Calculated properties

1. monoclinic barium pentatitanate (BaTi5O11) (P2_1/c): r2SCAN0 formation energy per atom -3.43 eV/atom
2. Ti3Cu4/AlGaSb2 (001) contact: r2SCAN with HSE06 band edges (remark: this method failed its lab check) n-type barrier height 0.25 eV, p-type barrier height 0.60 eV